HSE12 run on Al5N3O3 [No. 25] finished: theoretical Eg^dir = 5.689 eV
r2SCAN0 run on ordered Mg0.2Hg0.8S0.6Te0.4 [No. 160] finished: theoretical Eg^dir = 0.486 eV
r2SCAN run on Zn3Ga2Se6 [No. 146], -2% (10-10) biaxial strain finished: theoretical Eg^dir = 1.720 eV
LDA run on chalcopyrite copper aluminum diselenide, -1.5% (100) biaxial strain finished: theoretical Eg^dir = 1.244 eV; vs experiment: unstrained CuAlSe2 (chalcopyrite, I-42d): band gap 2.67 eV (298 K)
HSEsol run on NaCuIn2Se4 [I-42m] finished: theoretical Eg^dir = 0.966 eV
HSE06 run on Ag2ZrWO6 [R3] finished: theoretical Eg^dir = 3.740 eV
PBEsol run on magnesium orthogermanate [No. 227], P = 2.5 GPa finished: theoretical Eg^dir = 3.345 eV; vs experiment: Mg2GeO4 (spinel, Fd-3m): optical gap 5.1 eV (film, spectroscopic ellipsometry)
LAK run on Sn3AsO4F3 [R3] finished: theoretical Eg^dir = 4.014 eV